Simulation summary

Ni3Pd, (111) film, about 8 Å thick, with Au for the outermost Ni by DFT (r2SCAN) -> theoretical band gap 0.00 eV
SSeW (R3m, no. 160), nanosheet, 3 layers thick by DFT (PBE) (remark: doubtful) -> CBM depth below vacuum 5.44 eV